Computed values

r²SCAN predicts that ordered LaIr₂Sn₀.₅Ge₁.₅ [P4̄m2] has an ε_2^inter(0.5 eV) of 27, an ε_2^inter(0.75 eV) of 35, an ε_2^inter(1 eV) of 39, an ε_2^inter(1.25 eV) of 28, an ε_2^inter(1.5 eV) of 24 and an ε_2^inter(2 eV) of 15. r²SCAN predicts that ScZr2NiIr2Al3 [Amm2] has an ε_2^inter(0.5 eV) of 66, an ε_2^inter(0.75 eV) of 34, an ε_2^inter(1 eV) of 24, an ε_2^inter(1.25 eV) of 29, an ε_2^inter(1.5 eV) of 29 and an ε_2^inter(2 eV) of 22. r²SCAN predicts that LaY₂Mg₃Ir₂Pd [Amm2] has an ε_2^inter(3 eV) of 13 and an ε_2^inter(5 eV) of 5.8. r²SCAN predicts that Y₂Al [Pnma] has an ε_2^inter(0.5 eV) of 45, an ε_2^inter(0.75 eV) of 38, an ε_2^inter(1 eV) of 36, an ε_2^inter(1.25 eV) of 33, an ε_2^inter(1.5 eV) of 22 and an ε_2^inter(2 eV) of 18. r²SCAN predicts that YMnFeB₂ [I4̄m2] has an ε_2^inter(0.5 eV) of 55, an ε_2^inter(0.75 eV) of 35, an ε_2^inter(1 eV) of 25, an ε_2^inter(1.25 eV) of 26, an ε_2^inter(1.5 eV) of 20 and an ε_2^inter(2 eV) of 16. r²SCAN gives CaPt₃As [P4/nmm] an ε_2^inter(3 eV) of 11 and an ε_2^inter(5 eV) of 6.2. r²SCAN predicts that HfNb₂Zn [P4/mmm] has an ε_2^inter(0.5 eV) of 96, an ε_2^inter(0.75 eV) of 79, an ε_2^inter(1 eV) of 49, an ε_2^inter(1.25 eV) of 33, an ε_2^inter(1.5 eV) of 29 and an ε_2^inter(2 eV) of 25. r²SCAN predicts that V₅W₄Pd [P4/mmm] has an ε_2^inter(3 eV) of 21 and an ε_2^inter(5 eV) of 18. r²SCAN predicts that SrMgAl [Pnma] has an ε_2^inter(0.5 eV) of 44, an ε_2^inter(0.75 eV) of 36, an ε_2^inter(1 eV) of 28, an ε_2^inter(1.25 eV) of 21, an ε_2^inter(1.5 eV) of 31 and an ε_2^inter(2 eV) of 16. r²SCAN predicts that Ag₃Al₅ [Amm2] has an ε_2^inter(0.5 eV) of 229, an ε_2^inter(0.75 eV) of 92, an ε_2^inter(1 eV) of 62, an ε_2^inter(1.25 eV) of 47, an ε_2^inter(1.5 eV) of 28 and an ε_2^inter(2 eV) of 21. r²SCAN predicts that Hf₄ZrGa [C2/m] has an ε_2^inter(0.5 eV) of 87, an ε_2^inter(0.75 eV) of 60, an ε_2^inter(1 eV) of 46, an ε_2^inter(1.25 eV) of 41, an ε_2^inter(1.5 eV) of 33 and an ε_2^inter(2 eV) of 21. r²SCAN gives Y₆InAl₂ [Immm] an ε_2^inter(0.5 eV) of 52, an ε_2^inter(0.75 eV) of 44, an ε_2^inter(1 eV) of 39, an ε_2^inter(1.25 eV) of 31, an ε_2^inter(1.5 eV) of 23 and an ε_2^inter(2 eV) of 14. r²SCAN predicts that Y₂Pt₂Au [P4/mbm] has an ε_2^inter(0.5 eV) of 74, an ε_2^inter(0.75 eV) of 52, an ε_2^inter(1 eV) of 37, an ε_2^inter(1.25 eV) of 23, an ε_2^inter(1.5 eV) of 17 and an ε_2^inter(2 eV) of 11. r²SCAN predicts that Zr₅Ge₂ [C2/c] has an ε_2^inter(3 eV) of 14 and an ε_2^inter(5 eV) of 10. r²SCAN gives MnRhGa₂ [P4/mmm] an ε_2^inter(0.5 eV) of 80, an ε_2^inter(0.75 eV) of 84, an ε_2^inter(1 eV) of 45, an ε_2^inter(1.25 eV) of 29, an ε_2^inter(1.5 eV) of 23 and an ε_2^inter(2 eV) of 20. r²SCAN predicts that LaMgPd₂Al [P4/nmm] has an ε_2^inter(0.5 eV) of 102, an ε_2^inter(0.75 eV) of 46, an ε_2^inter(1 eV) of 27, an ε_2^inter(1.25 eV) of 20, an ε_2^inter(1.5 eV) of 17 and an ε_2^inter(2 eV) of 11. r²SCAN predicts that Ca₃Ni₂Sn₃ [Cmcm] has an ε_2^inter(0.5 eV) of 41, an ε_2^inter(0.75 eV) of 30, an ε_2^inter(1 eV) of 20, an ε_2^inter(1.25 eV) of 16, an ε_2^inter(1.5 eV) of 16 and an ε_2^inter(2 eV) of 15. r²SCAN predicts that Sc3BiPO [P21/m] has an ε_2^inter(3 eV) of 10 and an ε_2^inter(5 eV) of 7.2. r²SCAN gives Zn₆InGa₁₂ [R3̄m] an ε_2^inter(0.5 eV) of 273, an ε_2^inter(0.75 eV) of 145, an ε_2^inter(1 eV) of 97, an ε_2^inter(1.25 eV) of 65, an ε_2^inter(1.5 eV) of 43 and an ε_2^inter(2 eV) of 21. r²SCAN gives Y₅P₄Se [Immm] an ε_2^inter(0.5 eV) of 13, an ε_2^inter(0.75 eV) of 2.5, an ε_2^inter(1 eV) of 0.97, an ε_2^inter(1.25 eV) of 0.56, an ε_2^inter(1.5 eV) of 0.63 and an ε_2^inter(2 eV) of 5.8. r²SCAN gives Sc₄CoAl₃ [P4/mmm] an ε_2^inter(0.5 eV) of 21, an ε_2^inter(0.75 eV) of 26, an ε_2^inter(1 eV) of 22, an ε_2^inter(1.25 eV) of 21, an ε_2^inter(1.5 eV) of 29 and an ε_2^inter(2 eV) of 23. r²SCAN predicts that Sc2Pd3Cu2 [C2/m] has an ε_2^inter(0.5 eV) of 54, an ε_2^inter(0.75 eV) of 41, an ε_2^inter(1 eV) of 29, an ε_2^inter(1.25 eV) of 20, an ε_2^inter(1.5 eV) of 18 and an ε_2^inter(2 eV) of 15. r²SCAN predicts that Sc₄Ru₂PdIn [R3̄m] has an ε_2^inter(3 eV) of 13 and an ε_2^inter(5 eV) of 10. r²SCAN predicts that LaAg3Zn2 [Cmcm] has an ε_2^inter(0.5 eV) of 87, an ε_2^inter(0.75 eV) of 57, an ε_2^inter(1 eV) of 51, an ε_2^inter(1.25 eV) of 30, an ε_2^inter(1.5 eV) of 24 and an ε_2^inter(2 eV) of 18.